First-principles data

formula, symmetry, method, remark, energy of formation [eV/atom]
hexagonal zirconium aluminum nitride (Zr₂AlN), "P6₃/mmc, hexagonal", PBEsol+SOC, doubtful: it includes the strain energy of another functional's geometry, -1.2